Calculated properties

hydroxylated monoclinic HfO2(-111) surface with terminal and bridging OH densities of 2.3 and 2.3 nm⁻², respectively, reaction O-H* + Si(OEt)4 → O-Si(OEt)3* + EtOH (first ligand exchange), surface cell area 1.31 nm² / transition-state theory on ωB97M-V//r2SCAN+rVV10 (remark: r2SCAN+rVV10 missed its lab check on barriers; the products lie above the transition state) / log10 of the rate constant of crossing the barrier in s⁻¹ (from the adsorbed state, 100 °C): 4.8 / log10 of the rate constant of crossing the barrier in s⁻¹ (from the adsorbed state, 200 °C): 6.5 / log10 of the rate constant of crossing the barrier in s⁻¹ (from the adsorbed state, 300 °C): 7.6 / log10 of the rate constant of crossing the barrier in s⁻¹ (from the adsorbed state, 400 °C): 8.3
B1 titanium carbide, Co_Ti defect / GGA-PBEsol (remark: not checked against measurements) / relaxation volume: -3.8 Å³ / slope of the formation energy with tensile biaxial strain in the (001) plane: 99 meV/% / slope of the formation energy with tensile strain under uniaxial stress along [100]: 40 meV/%
the gas-phase reaction Al(N(CH3)2)2I → Al(N(CH3)2)I + N(CH3)2 / optB88-vdW//PBE0-D3(BJ) (remark: not checked against measurements) / reaction enthalpy at 298 K: 345.6 kJ/mol
interstitial N at the coincidence interface of Al3Sc(111) with Ti(0001), one solute atom per 0.87 nm², matched at 1:4 surface cells, rotated by 0°, Ti strained by -1.6% and -1.6% / RPBE (remark: not checked against measurements; an idealized interface, with no sites tried inside the Ti) / segregation energy from an interstitial site in bulk Al3Sc (negative if bound) (most stable site): -1.51 eV
clean W(110), reaction Mo(C6H6)2 → C12H11Mo* + H* (by C-H scission) at a full inhibitor layer of butanethiol (bound by BuSH → C4H9* + S* + ½ H2; 2.7 per nm²), 1.48 nm² surface unit cell / optB88-vdW//r2SCAN+rVV10 (remark: not checked against measurements; a structure isn't fully relaxed; from a constrained structure, not a true saddle; the inhibitors move aside, over an unknown barrier; the top may be a constrained point on the way into the layer; the true top may be higher) / transition-state energy (relative to the separated reactants): 0.84 eV / shift of the transition-state energy by the inhibitor (inhibited less uninhibited surface, each at its best site): 3.71 eV
MoCl5 adsorbed on bare Rh(111), coverage 1.01 per nm², intact / vdW-DF2 (remark: the clean slab may have lower forms) / shortest bond from adsorbate Mo to surface Rh: 2.48 Å
Li3Tl (Fm-3m), r2SCAN structure / r2SCAN + spin-orbit coupling + Boltzmann transport with a constant mean free path (remark: the same calculation in r2SCAN missed its lab check) / ordinary weak-field Hall coefficient at 295 K (negative if electron-like): 0.626 ×10⁻¹⁰ m³/C
N at the (21-31) twin interface of hcp Ru, solute coverage of one atom per 0.93 nm² / GGA-PBEsol (remark: the same calculation in r2SCAN missed its lab check) / segregation energy from an interstitial site in bulk Ru (negative if bound) (most stable site): -1.74 eV
free pair of neutral xenon and lanthanum atoms, lowest-lying state found, measured from the free-atom dissociation limit / scalar-relativistic ωB97M-V (remark: not checked against measurements) / interaction energy (0.35 Å apart): 10745.9 eV / interaction energy (0.4 Å apart): 7419.0 eV / interaction energy (0.45 Å apart): 5300.3 eV / interaction energy (0.5 Å apart): 3821.8 eV / interaction energy (0.6 Å apart): 2093.7 eV / interaction energy (0.7 Å apart): 1276.4 eV
IGZO (P2/m), V_Ga defect, ordered cation arrangement, net magnetization 1 μB (q = 0), 0 μB (q = -1) / r2SCAN + one-dimensional multiphonon theory with HSE06 coupling (remark: one charge is never the lowest (negative U); the same atoms are lower as another defect; the spin is unsure; the carrier changes its orbital on the way; from an extrapolated curve; near or past the s-wave limit, so it only shows fast capture; depends on where the coupling is taken; such values missed their lab check badly, and real capture can be far faster) / direct multiphonon capture cross-section at 300 K (hole capture at charge -1): 2e-13 cm²
Ag in place of one Ta atom 1.2 Å below the Si-terminated TaSi2(10-12) surface, Ag relaxes off the site / rev-vdW-DF2 / height of Ag above the clean surface's top atoms: -0.45 Å / displacement of Ag from the lattice site: 0.82 Å / distance from Ag to the nearest Si: 2.73 Å / distance from Ag to the nearest Ta: 3.22 Å / Bader charge of Ag: -0.10 e / largest displacement of a host atom: 0.48 Å
corundum (alumina), F_O–V_Al complex, charge -2, atom: O with 3 Al at 1.76 to 1.84 Å, 2.1 Å from the defect / r2SCAN ΔSCF (remark: such values missed their lab check) / core-level O 1s binding-energy shift (relative to the perfect crystal): -1.69 eV / initial-state part of the O 1s shift (relative to the perfect crystal): -1.89 eV / final-state (screening) part of the O 1s shift (relative to the perfect crystal): 0.20 eV
gas-phase reaction ZrCl4(CO)⁻ → ZrCl4⁻ + CO / ωB97M-V//ωB97X-D3(BJ) (remark: not checked against measurements) / dissociation energy at 0 K: 0.56 eV
gas-phase reaction Si(CH3)3(OH) → Si(CH3)2(O) + CH4 / r2SCAN-D4//PBE0-D3(BJ) (remark: not checked against measurements) / reaction enthalpy at 298 K: 160.6 kJ/mol
oxygen vacancy near the a-Al2O3/a-InGaZnO4 interface, 0.7 Å into the amorphous InGaZnO4 from interface 2, total charge +2, reaction: H in the O vacancy + H on a nearby anion → the vacancy + H2 / HISS (remark: one path at one site in one model; may include a change elsewhere in the stack; not checked against measurements) / forward barrier: 1.31 eV / reverse barrier: 0.38 eV / reaction energy (final less initial state): 0.93 eV
copper (Fm-3m), S_i defect, S at its preferred site, with 6 Cu in its coordination shell / r²SCAN / vibrational energy ħω of S in the fixed host (lowest of three modes): 41 meV / vibrational energy ħω of S in the fixed host (middle of three modes): 45 meV / vibrational energy ħω of S in the fixed host (highest of three modes): 45 meV
8-formula-unit anatase TiO2 cell containing 1 substitutional Dy_Ti and 1 interstitial H_i, most stable arrangement identified, P1 cell fully relaxed at 0 GPa, ideal anatase axis convention with a ≤ b / PBEsol on r2SCAN+rVV10 geometries (remark: not checked against measurements) / mean Born effective charge of O along a: -2.88 e / mean Born effective charge of O along b: -3.05 e / mean Born effective charge of O along c: -2.67 e / mean Born effective charge of H along a: 0.34 e / mean Born effective charge of H along b: 0.80 e / mean Born effective charge of H along c: 0.38 e
an isolated pair of neutral Ar and As atoms, lowest electronic state found, the interaction energy over the bare nuclei's repulsion / scalar-relativistic r2SCAN (remark: not checked against measurements) / screening function (0.2 Å apart): 0.258 / screening function (0.25 Å apart): 0.197 / screening function (0.3 Å apart): 0.153 / screening function (0.35 Å apart): 0.122 / screening function (0.4 Å apart): 0.0999 / screening function (0.45 Å apart): 0.0829
gas-phase reaction In(C5Me5) → In + C5Me5 / a collision-limit estimate on PBE0-D3(BJ) (remark: not checked against measurements; spin-orbit coupling is treated only roughly) / log10 of an upper bound on the high-pressure rate constant in s⁻¹ (200 °C): -11.3 / log10 of an upper bound on the high-pressure rate constant in s⁻¹ (300 °C): -6.2 / log10 of an upper bound on the high-pressure rate constant in s⁻¹ (400 °C): -2.7
4H-silicon carbide (P63mc), V_C–V_Si complex, 4H polytype, charge +1, spin 3/2, on the hexagonal site of C and the hexagonal site of Si, about C3v symmetry, nucleus: Si with 4 C at 1.85 to 1.89 Å, 1.85 Å from the atom with the most spin, mean of 3 alike / PBEsol on HSE06 geometries (remark: a state with opposed spins is lower; not HSE06's ground state; not a gapped ground state in this method) / net spin on the atom (in its Voronoi cell): 0.012 electrons
Al(CH3)2Cl(a) → Al(CH3)2(a) + Cl(a) on RhAl(110)-Al/Rh / RPBE//rev-vdW-DF2 / activation barrier from the adsorbed reactant: 0.14 eV / energy of the transition state relative to the gas-phase reactant: -0.42 eV
gaseous ZrCl4(OMe2)⁺, doublet, cation of: tetrachloro(dimethyl ether)zirconium / ωB97X-D3(BJ) / shortest Zr-Cl distance (center to ligand): 2.283 Å / longest Zr-Cl distance (center to ligand): 2.464 Å / Zr-O distance: 2.153 Å / smallest Cl-Zr-Cl angle: 63 degrees / largest Cl-Zr-Cl angle: 124 degrees / smallest Cl-Zr-O angle: 84 degrees
gas-phase silylation reaction AlCl3 + SiHCl3 → Al(SiCl3)Cl2 + HCl / PBE0-D3(BJ)//ωB97X-D3(BJ) (remark: not checked against measurements) / reaction enthalpy at 298 K: 133.0 kJ/mol
Si(100)-(2×1), with one OH and one H on each dimer, and every OH on the same side of the row, reacted butanal (inserted into a surface Si-Si bond), coverage 0.85 per nm² / r2SCAN on r2SCAN+rVV10 geometries (remark: other products may be lower) / shift of the vacuum level by the adsorbate (relative to the adsorbate-free surface): -0.19 eV